{"compound": "Co solute at the fcc Cu Σ3 (112)[11̄0] STGB", "system": "Cu-site substitution, solute areal density 3.19 nm⁻²", "method": "r²SCAN", "remark": "the solute's site lies off the boundary plane", "shortest cobalt-copper distance [Å]": 2.47, "net Bader charge of the Co solute atom [e]": 0.22, "segregation-induced normal expansion of the grain boundary, relative to the undecorated boundary [Å]": 0.02, "magnetic moment of the Co impurity [μ_B]": 1.87}